Calculated properties

| Compound | Symmetry | Case | Method | Remark | Result |
|---|---|---|---|---|---|
| alpha-Al2O3 | R-3c | vacancy of Al, charge +3, spin 2, about C1 symmetry, nucleus: O with 3 Al at 1.88 to 1.96 Å, with the most spin, mean of 3 alike | r2SCAN on HSE06 geometries | a lower, rearranged state exists; the state is in doubt; the ground state is unsure; in a test radical the isotropic part was over 25% off the all-electron value | isotropic ¹⁷O hyperfine coupling a -23.9 MHz; axial ¹⁷O hyperfine coupling b (A∥ = a + 2b) -27.7 MHz |
| wurtzite GaN with Ca on 4.17% of the cation sites and Ta on 2.08% of the cation sites | - | stress-free, one quasi-random Ga45Ca2TaN48 cell, uniform polarization reversal through the layered hexagonal structure | r2SCAN+rVV10 | - | mean travel of the anions relative to the cations 1.272 Å; effective charge of an anion over its travel -2.98 e |
| methylated amorphous SiO<sub>2</sub> with 2.8 × 10¹⁴ Si-CH<sub>3</sub>/cm² and 1.4 × 10¹⁴ OH/cm² (SiOCH model) | - | tetrakis(dimethylamido)molybdenum adsorbed, 1.45 nm² slab cell, gas phase at 10 Pa | transition-state theory on optB88-vdW//r2SCAN+rVV10 | not checked against measurements; one patch of a glass that a learned potential made; the slab may have a lower form | log10 of the equilibrium fractional coverage by the intact molecule, ignoring reactions (250 °C) -4.2 |
| gaseous SiCl3(NHtBu) | - | name: (tert-butylamino)trichlorosilane | binary-encounter-Bethe (BEB) theory on Hartree-Fock orbitals with an ωB97M-V threshold | not checked against measurements | peak total electron-impact ionization cross section 23.5 Å²; electron energy at the peak of the ionization cross section 75 eV |
| amorphous TiO2 with 4.1 OH per nm² | - | reaction O-H* + HfCl4 → O-HfCl3* + HCl at a full inhibitor layer of butylphosphonic acid (bound by BuPO3H2 + OH* → PC4H10O3* + H2O; 3.4 per nm²), less one molecule per cell,, 1.46 nm² cell | optB88-vdW//r2SCAN+rVV10 | not checked against measurements; from a constrained structure, not a true saddle; one patch of a glass that a learned potential made; the products lie above the transition state; the reference layer relaxed to a lower form | transition-state energy (relative to the separated reactants) 0.46 eV; shift of the transition-state energy by the inhibitor (inhibited less uninhibited surface, each at its best site) 1.85 eV |
| interstitial N at the coincidence interface of C54 TiSi2(001) with Ti-terminated TiN(111) | - | one solute atom per 1.38 nm², matched at 7:19 surface cells, rotated by 4.2°, TiN strained by -3.1% and -3.6%, with a the shortest axis and c the longest | RPBE | the same calculation in r2SCAN missed its lab check; an idealized interface, with no sites tried inside the TiN; the host has moments that may be an artifact; the interface was relaxed in a higher electronic state; the conductor would break within itself first | Rice-Wang change in the work of separation per solute atom (negative if embrittling) (solute on the TiSi2 fracture surface) -0.13 eV |
| a-Ta<sub>2</sub>O<sub>5</sub> (4.7 OH/nm²) | - | reaction C6H6N* + H2 → aniline + H* at a full inhibitor layer of aniline (bound by aniline + OH* → C6H6N* + H2O; 3.9 per nm²), 1.27 nm² slab cell, gas phase at 10 Pa | transition-state theory on rev-vdW-DF2//r2SCAN+rVV10 | r2SCAN+rVV10 missed its lab check on layers' densities and losses; one patch of a glass that a learned potential made; the loss may only thin the layer; the slab has a lower form | log10 of the net rate per site in s⁻¹, ignoring competing reactions (150 °C) -12.4; log10 of the net rate per site in s⁻¹, ignoring competing reactions (250 °C) -9.6; log10 of the net rate per site in s⁻¹, ignoring competing reactions (350 °C) -7.6; log10 of the net rate per site in s⁻¹, ignoring competing reactions (450 °C) -6.2 |
| hcp Ti(0001) capped with CsCl-type RuAl(110) | - | bottom-to-top order, 10:6 surface-cell match, maximum strain 0.8%, 19° twist between close-packed rows of successive crystals | r2SCAN | this method missed its lab check; an idealized interface | work of adhesion (between the lower Ti and the upper RuAl) 4.54 J/m² |
| amorphous In-Ga-Zn oxide (In:Ga:Zn = 2:1:2) | - | In atom (neighbours O at 2.08, 2.09, 2.11, 2.28 and 2.34 Å; nearest metal Zn at 3.04 Å; 4.16 Å from the defect) at an O vacancy (charge +1; the missing O was bonded to 1 In and 3 Zn; nearest metals Zn at 1.5 Å, Zn at 2.1 Å, In at 2.5 Å, Zn at 3.5 Å and Ga at 3.6 Å) | LAK on r2SCAN geometries | a learned potential made the glass; it may ionize in a larger cell; this form is never the stable one in HSE06 | net s spin on the atom (in its PAW sphere) 0.003 electrons; net p spin on the atom (in its PAW sphere) 0.000 electrons; net d spin on the atom (in its PAW sphere) 0.000 electrons |
| RuCp2 adsorbed on bare bixbyite Y2O3(111) | - | not dissociated, surface concentration 0.52E14 cm-2 | ωB97M-V//r2SCAN+rVV10 | not checked against measurements | adsorption energy (negative if bound) -1.24 eV |
| rutile TiO<sub>2</sub> with 1 Mg substituting for Ti and 1 Mg interstitial per 16 formula units | - | Cm symmetry, lowest in energy of the configurations tested, zero-stress cell, axes as in ideal rutile (a ≤ b), single domain at constant strain and 0 K | r2SCAN+rVV10 with PBEsol's Born charges and ε∞ | this method missed its lab check; the rutile cell can't hold a distortion that may lower it; undoped rutile TiO2 comes out much too soft | permittivity between fields of ±1 MV/cm (along c) 83.2; polarization induced by 1 MV/cm (along c) 7.28 μC/cm²; energy density stored at 1 MV/cm (along c) 3.64 J/cm³ |
| Ir(111) with 8.8×10¹⁴ O/cm² on its terrace | - | etch step *IrO + *O → IrO2(g) (the Ir is an adatom, and takes O from the terrace), surface area of 1.02 nm² per cell | transition-state theory on r2SCAN+rVV10 | not checked against measurements; a higher saddle may lie on the way; the products lie above the transition state | log10 of the rate constant of crossing the barrier in s⁻¹ (25 °C) 6.9; log10 of the rate constant of crossing the barrier in s⁻¹ (250 °C) 9.4; log10 of the rate constant of crossing the barrier in s⁻¹ (600 °C) 10.8 |
| hydrogen-occupied oxygen vacancy (one H) in a-In-Ga-Zn-O, metal atomic ratio In:Ga:Zn = 4:1:1 | - | - | r2SCAN | a learned potential made the glass; not checked against measurements; leaves out levels buried in the valence band; some of its traps are shallow in r2SCAN, and may ionise in a larger cell | standard deviation over sites of the filled Kohn-Sham defect level (charge -1) 0.28 eV |
| bare TiSi<sub>2</sub>(001) in the C54 phase | - | butanethiol adsorbed, A = 1.57 nm² per cell | r2SCAN+rVV10 | not checked against measurements; the slab has a lower form | molecular adsorption energy (negative if bound) -1.44 eV |
| O vacancy near the interface of orthorhombic Hf<sub>0.5</sub>Zr<sub>0.5</sub>O<sub>2</sub>(100) on amorphous SiO<sub>2</sub> | - | 0.3 Å into the orthorhombic Hf0.5Zr0.5O2 from interface 1, at a site bonded to 1 Hf + 1 Si + 1 Zr | r2SCAN | one site in one model; the same calculation in HSE06 missed its lab check | effective correlation energy U (charge +1) -1.46 eV; effective correlation energy U (charge 0) 1.87 eV; effective correlation energy U (charge -1) 0.09 eV |
| gas-phase electron-impact dissociative ionization GaF + e⁻ → F⁺ + Ga + 2e⁻ | - | - | r2SCAN-D4//ωB97X-D3(BJ) | not checked against measurements | thermochemical threshold energy at 0 K 23.52 eV |
| loss of O⁻ from POCl on gas-phase electron attachment to leave neutral PCl | - | - | PBE0-D3(BJ)//ωB97X-D3(BJ) | not checked against measurements | thermochemical threshold energy at 0 K 4.90 eV |
| diamond cubic Si | - | N<sub>Si</sub>, charge 0, spin 1/2, about C3v symmetry, nucleus: Si with 4 Si at 2.35 Å, 3.73 Å from the atom with the most spin, mean of 3 alike | HSE06 | - | net spin on the atom (in its Voronoi cell) 0.035 electrons; net s spin on the atom (in its PAW sphere) 0.004 electrons; net p spin on the atom (in its PAW sphere) 0.010 electrons; net d spin on the atom (in its PAW sphere) 0.002 electrons |
| amorphous In-Ga-Zn oxide (In:Ga:Zn = 5:1:6) | - | Zn atom (neighbours O at 1.87, 2.01, 2.03 and 2.12 Å; nearest metal Zn at 2.83 Å; 2.14 Å from the defect) at an O vacancy (charge +2; the missing O was bonded to 2 In and 1 Zn; nearest metals Zn at 2.1 Å, In at 2.4 Å, In at 2.4 Å, Zn at 3.0 Å and In at 3.3 Å) | LAK on r2SCAN geometries | such values missed their lab check; a learned potential made the glass; includes a lasting rearrangement of the glass | quadrupole coupling C_Q of ⁶⁷Zn 33.8 MHz; field-gradient asymmetry η 0.60 |
| gaseous OsS2 | - | name: osmium disulfide | B2GP-PLYP-D3(BJ)//ωB97X-D3(BJ) | - | electronic energy of the quintet relative to the triplet 0.69 eV |
| wurtzite AlN(0001) capacitor with shorted VN(110) electrodes | - | single-domain film of 8 cation layers, sharp interfaces, rocksalt VN electrodes strained to the film lattice | r2SCAN+rVV10 | not checked against measurements | mean out-of-plane polar cation-anion offset in the bulk 0.59 Å |
| monoclinic HfO2 | P21/c | Al on Hf's site, charge +1, spin 1, about C1 symmetry, nucleus: Al with 6 O at 1.84 to 2.10 Å, part of the defect, 2.1 Å from the atom with the most spin | r2SCAN on HSE06 geometries | a lower, rearranged state exists | quadrupole coupling eQVzz/h of ²⁷Al 5.70 MHz; net spin on the atom (in its Voronoi cell) -0.010 electrons |
| bare Cu(111) | - | reaction [C5H7O2]* + Hf(NMe2)4 → NMe2* + [C5H7O2]Hf(NMe2)3* (Hf(NMe2)4 = tetrakis(dimethylamido)hafnium) at a full inhibitor layer of acetylacetone (enol) (bound by Hacac → C5H7O2* + ½ H2; 2.7 per nm²), 1.48 nm² cell | r2SCAN+rVV10 | not checked against measurements; an unconfirmed saddle; includes a rearrangement of the surface | activation barrier (from the adsorbed state) 0.66 eV |
| clean (100) surface of TiN | - | reaction [C8H10N]* + Ru(EtCp)2 → EtCp* + [C8H10N]Ru(EtCp)* (Ru(EtCp)2 = bis(ethylcyclopentadienyl)ruthenium) at a full inhibitor layer of N,N-dimethylaniline (bound by PhNMe2 → C8H10N* + ½ H2; 2.2 per nm²), A = 1.78 nm² per cell | r2SCAN+rVV10 | not checked against measurements; from a constrained structure, not a true saddle; its electronic state is in doubt | activation barrier (from the adsorbed state) 7.11 eV |
| a-InZnO (In:Zn = 2:1) | - | O atom (bonded to 1 In and 3 Zn; 3.87 Å from the defect) at interstitial H (charge -1; as a hydroxyl; nearest metals Zn at 2.5 Å, Zn at 2.6 Å, In at 2.6 Å, In at 2.6 Å and In at 2.8 Å) | LAK on r2SCAN geometries | such values missed their lab check; a learned potential made the glass; it may ionize in a larger cell; metals trap two of the electrons, and in HSE06 such forms are almost never as stable as charge +1; includes a lasting rearrangement of the glass | quadrupole coupling C_Q of ¹⁷O -2.88 MHz |
| gaseous Co(acac)2 | - | acac: acetylacetonate | ωB97M-V//PBE0-D3(BJ) | - | ground-state spin multiplicity 4 |
| CH<sub>2</sub>NH<sub>2</sub>(ads) → CHNH<sub>2</sub>(ads) + H(ads) on CoSi(100) with mixed Co/Si termination | - | - | harmonic transition-state theory on r2SCAN+rVV10//rev-vdW-DF2 | the same calculation in rev-vdW-DF2 missed its lab check on barriers; the barrier may be too low, as DFT didn't follow the whole path; the slab's lower magnetic state isn't used | log10 of the forward rate constant in s⁻¹ (200 °C) 4.3; log10 of the forward rate constant in s⁻¹ (300 °C) 6.0; log10 of the forward rate constant in s⁻¹ (400 °C) 7.3; log10 of the backward rate constant in s⁻¹ (300 °C, per site at unit coverages) 7.1 |
| Mo(110) slab with a p(2×1) array of O adatoms in threefold-coordinated hollows (½ monolayer) | - | O atom (bonded to N, and to Mo of the surface) of intact adsorbed NO, at a coverage of 0.89/nm² | PBEsol ΔSCF on r2SCAN+rVV10 geometries | not checked against measurements; a bond of the surface opens | core-level O 1s binding-energy shift (relative to O bonded to 2 H in gaseous H2O, after adding the adsorbate-free surface's work function) -3.59 eV |
| the reaction cyclo[C(CHCH)CCHCHCH]* + O* → cyclo[C(CHC)CCHCHCH]* + OH* on Rh(211) | - | - | r2SCAN+rVV10//rev-vdW-DF2 | the same calculation in rev-vdW-DF2 missed its lab check; the slab's lower magnetic state isn't used | activation barrier from the separately adsorbed reactants 1.00 eV |
| a-InGaZnO<sub>4</sub> (low density, 4.75 g/cc) | - | O atom (bonded to 1 In and 2 Zn; 3.10 Å from the defect) at an O vacancy holding one H (charge -1; as H on metal; the missing O was bonded to 2 In and 1 Zn; nearest metals In at 1.4 Å, In at 2.4 Å, Zn at 2.6 Å, Ga at 3.1 Å and In at 3.7 Å) | HSE06 on r2SCAN geometries | such values missed their lab check; a learned potential made the glass; metals trap two of the electrons, and in HSE06 such forms are almost never as stable as charge +1 | quadrupole coupling C_Q of ¹⁷O 5.06 MHz |
| gaseous Zn(SMe)2 | - | name: bis(methanethiolato)zinc | ωB97X-D3(BJ) | - | Hirshfeld charge on the Zn atom 0.46 e; Hirshfeld charge on each methanethiolato ligand -0.23 e |
| amorphous In-Ga-Zn oxide (In:Ga:Zn = 3:2:1) | - | In atom (neighbours O at 2.08, 2.13, 2.21, 2.21 and 2.27 Å; nearest metal Zn at 3.30 Å; 5.21 Å from the defect) at an O vacancy holding two H (charge +1; as H2; the missing O was bonded to 2 In, 1 Ga and 1 Zn; nearest metals Ga at 2.0 Å, Zn at 2.6 Å, In at 2.8 Å, In at 3.1 Å and In at 3.6 Å) | r2SCAN | a learned potential made the glass; it may ionize in a larger cell; this form is never the stable one in HSE06 | net s spin on the atom (in its PAW sphere) 0.015 electrons; net p spin on the atom (in its PAW sphere) 0.006 electrons; net d spin on the atom (in its PAW sphere) 0.001 electrons |